DFT results

Compound; Symmetry; Method; Formation energy from the elements [eV atom⁻¹]; experimental value
Ba2OsC2; I4/mmm; r²SCAN; 0.18; -
V2BeP; P21/m; r²SCAN; -0.66; -
C28H2O10N28S4; C2/m; HSE06+D3; 0.15; -
Co2GeO5; C2/m; r2SCAN+U; -1.30; -
BiB4N4; P-3; vdW-DF3-opt2; -1.20; -
silica (SiO2); C2/m; r2SCAN+U+rVV10; -3.06; SiO2 (amorphous): formation enthalpy = -3.1213 eV/atom (298.15 K)
LiBiS2; P-3m1; r2SCAN+rVV10; -0.82; -
Si4ON5H; Cm; r2SCAN+rVV10; -1.47; -